RPBE gives tetragonal rutile SnO2 a lowest optical phonon at the zone centre (negative if imaginary) of 114.1 cm⁻¹.

rev-vdW-DF2 predicts that AlBN2 (Pmmn) has a lowest optical phonon at the zone centre (negative if imaginary) of -330.8 cm⁻¹.